Computed values

formula  theory  remark  migration energy of the Pt–vacancy pair on Ir sites [eV]
volume diffusion of Pt in fcc Ir  r²SCAN  this method missed its lab check  2.66